Calculated properties

r2SCAN + T-matrix and Boltzmann transport predicts that Cu_C in 4H-CSi (4H polytype, quasi-cubic (k) C site, neutral, 3 unpaired electrons, averaged over directions) (remark: this method missed its lab check; leaves out scattering by the defect's spin or reorientation) has a 300 K lattice thermal conductivity at a defect density of 1E17 cm-3 of 424 W/m-K, a kL (300 K, defect conc. 1e18 cm⁻³) of 397 W/m-K, a phonon contribution to the thermal conductivity at room temperature with 1 × 10¹⁹ defects per cm³ of 316 W/m-K and a lattice thermal conductivity κL (300 K, 1e20 defects/cm³) of 172 W/m-K. HSE06 (partly with r2SCAN force constants) + T-matrix and Boltzmann transport gives Sr_Ga in zinc blende AsGa [F-43m] (charge -1, Sr relaxed off the site, no free-carrier scattering, 1e20 defects/cm³) (remark: the same calculation in r2SCAN missed its lab check on dopants that give free carriers; the defect's scattering is probably a little low; from a small supercell, whose images affect the defect strongly) a phonon thermal conductivity at room temperature with mean free paths limited to 20 nm by boundary scattering of 5.19 W/m-K, a phonon thermal conductivity at room temperature with mean free paths limited to 100 nm by boundary scattering of 9.05 W/m-K and a phonon thermal conductivity at room temperature with mean free paths limited to 1000 nm by boundary scattering of 12.9 W/m-K.